DFT results

r²SCAN gives Zn5CdMg2O8 (R3m) a unit-cell edge length a of 3.252 Å and a c-axis lattice parameter of 64.49 Å.

r²SCAN gives the (010) surface of Sr2InReO6 (P21/c) (11.5 Å film) a maximum local spin moment of 1.068 Bohr magnetons.

GGA-PBEsol predicts that a neutral bromine-site vacancy in NaO2Br (P21/c) (calculated in a cell of 32 atoms) (remark: doubtful) has a computed widest band gap in the vicinity of the Fermi level of 0.204 eV.

rVV10 gives a neutral sulfur-site vacancy (site 4 of 4) in Sn3TaS8 (P2/m) (calculated in a cell of 24 atoms) a DOS near E_F (about ±0.4 eV) of 0.300 states/eV per atom.

AK13 predicts that Ca6Li2NaN3Se3 (C2/m) has a directionally averaged hole effective mass (harmonic mean) of 0.663 m_e.

r²SCAN gives a neutral native fluorine interstitial in GaCdInF6 (P312) (27-atom cell, chemical potentials of the pure elements) an energy of formation of -2.52 eV.

HSE gives LiTiTe2 (P-3m1) (remark: doubtful: it includes the strain energy of another functional's geometry) a formation enthalpy of -1.04 eV/atom.

HSE03 gives SnPb4Te5 (I4/mmm) a computed direct gap E_g,dir of 0.788 eV. When Pb0.8Sn0.2Te (alloy, Fm-3m) is measured, the band gap is 0.21 eV (300 K, p-type, electrolyte contact, near-surface region, capacitance-voltage extrapolation).

r²SCAN gives substitutional hafnium on the zirconium site in NbZrSi2As2 (P4mm) (sublattice concentration 1/4) a unit-cell edge length a of 3.549 Å, a c-axis lattice parameter of 8.127 Å, an average nearest-neighbor distance at the 9-coordinate dopant site of 2.778 Å and a relative change in mean atomic volume of -0.323 %.

DFT-LDA gives Au a DOS near E_F (about ±0.4 eV) of 0.280 states/eV per atom.

HSE predicts that RhGdSi (Pnma) (remark: doubtful: it includes the strain energy of another functional's geometry) has a formation enthalpy of -1.11 eV/atom.

HISS gives the ZnCN2 (110) surface (I-42d) (9.3 Å thick film) a CBM depth below vacuum of 2.17 eV.

r²SCAN gives OsLaGe3 (I4mm) a DOS near E_F (about ±0.4 eV) of 0.356 states/eV per atom.

GGA-PBEsol predicts that substitutional chromium on the germanium site in A15-type V3Ge (sublattice concentration 1/8) has a substitution energy of 1.19 eV.

r²SCAN predicts that substitutional germanium on the antimony site in Y3SbO7 (Cmcm) (sublattice concentration 1/4) has a unit-cell edge length a of 7.392 Å, a b of 10.45 Å, a c-axis lattice parameter of 7.424 Å, an average nearest-neighbor distance at the 6-coordinate dopant site of 1.897 Å and a relative change in mean atomic volume of -1.284 %.

r2SCAN+SOC gives Ti4Rh5Al (P4/mmm) (remark: doubtful: it includes the strain energy of another functional's geometry) a formation enthalpy of -0.88 eV/atom.